DFT results

Pd2NiSb6 [P-31m], (11-20) surface, 13.2 Å film
functional: HSE06 hybrid DFT
near-Fermi-level density of states (DOS, window half-width ≈ 0.2 eV): 0.309 states/eV per atom

Ir3PtAl4 [P4/mmm], (110) face, 8.2 Å film
functional: HSE06 hybrid DFT
computed band-gap energy: 0.00 eV

Ca2W2N5 [C2/m], (001) face, 17.1 Å film
functional: r2SCAN+D3(BJ)
vacuum work function: 2.78 eV

La2Ni3Si2 [C2/m], (100) face, 9.5 Å film
functional: DFT-LDA
vacuum work function: 2.68 eV

ferric arsenate [P-1]
functional: PBEsol+DMFT
largest long-lived d-shell local moment in the paramagnetic state: 4.706 μB
maximum instantaneous local moment of a d shell: 4.733 μB

TiCo3 [I4/mmm], (100) surface, 7.1 Å film
functional: r2SCAN meta-GGA
remark: doubtful: it includes the strain energy of another functional's geometry
surface energy per unit area: 2.40 J m⁻²

Ti2RuNiSb2 [I-42d], (110) face, 4.2 Å film
functional: DFT (PBEsol)
surface energy per unit area: 1.68 J m⁻²

LaRh2SbAs [P4/nmm], (100) face, 8.8 Å film
functional: r2SCAN meta-GGA
surface energy per unit area: 1.08 J m⁻²

LaIrGeN [P4/nmm]
functional: r2SCAN+SOC
E_f: -1.03 eV per atom

Sc2As [P4/nmm], (001) face, 22.3 Å film
functional: r2SCAN meta-GGA
vacuum work function: 2.51 eV

Ti2AlC [R-3m], neutral vacancy on the Al sublattice, 28-atom cell
functional: HSE06 hybrid DFT
near-Fermi-level density of states (DOS, window half-width ≈ 0.4 eV): 0.338 states/eV per atom

Ba3W2O9 [R-3c], Ir substituting for W, 1 in 4
functional: DFT (PBEsol)
remark: doubtful: differences from other cells or methods may come from unequal k-meshes, smearings or other settings
largest single-site spin moment (m_max): 1.118 μB

ilmenite-type zinc metastannate, Y incorporated on the Sn sublattice, 1 in 8
functional: r2SCAN+D3(BJ)-ATM
net spin magnetization integrated over the cell: 1 μB
largest single-site spin moment (m_max): 0.100 μB

Cu2CdSiS2Se2 [Fmm2]
functional: DFT (PBEsol)
average electron effective mass: 0.13 m_0

LaCu2Zn4 [I4/mmm], (101) face, 8.0 Å film
functional: HSEsol
near-Fermi-level density of states (DOS, window half-width ≈ 0.2 eV): 0.449 states/eV per atom

Si6C5Ge [Pm], N substituting for C (site 3 of 5), 1 in 10
functional: HSE06 hybrid DFT
near-Fermi-level density of states (DOS, window half-width ≈ 0.4 eV): 0.101 states/eV per atom

NaLiWO4 [R3]
functional: DFT (PBEsol)
remark: doubtful: the cell isn't fully relaxed
E_f: -2.21 eV per atom

Ga7P3Sb4 [Cm], neutral P-on-Ga antisite (site 4 of 7), 42-atom cell
functional: SG4
computed occupied-unoccupied gap: 0.000 eV

americium antimonide [R-3m], Ga incorporated on the Sb sublattice, 1 in 14
functional: MS-PBEl
net spin magnetization integrated over the cell: 0.000 μB
largest single-site spin moment (m_max): 6.523 μB

SrTaF7 [P21/m], (010) face, 7.2 Å film
functional: DFT-LDA
computed band-gap energy: 5.55 eV

V2Cr3MoMn6 [I4mm]
functional: SevenNet-l3i5 (machine-learned potential)
S-wave velocity of the polycrystalline material: 3.171 km s⁻¹
elastic Debye temperature θ_D: 466.2 K

Rb2LiVO4 [Cmc21], neutral interstitial Rb, 32-atom cell
functional: PBEsol+SOC
net spin magnetization integrated over the cell: 1 μB
largest single-site spin moment (m_max): 0.636 μB
largest orbital moment magnitude on any atom: 0.026 μB

MoAl4 [Cm], Ni incorporated on the Al sublattice (site 2 of 7), 1 in 24
functional: GAM
remark: doubtful: it includes the strain energy of another functional's geometry
energy of substitution: 1.16 eV

In3Te2 [C2/m]
functional: DFT (PBEsol)
mean atomic volume: 29.7 A^3/atom